Simulation summary

At the DFT (r2SCAN) level, the recoil ejection of F from the surface of hydrogen-terminated silicon (100)-(2×1) with singly capped dimer atoms, modified by adding 0.8 × 10¹⁴ cm⁻² of HF (outward normal impulse on an outermost fluorine atom bound to 1 surface silicon atom, 1.18 nm² simulation cell at 0 K) shows a length of the F-Si bond anchoring it to the surface prior to recoil of 1.62 Å and an atoms-in-molecules (AIM) charge on the kicked F before the impulse of -0.86 e.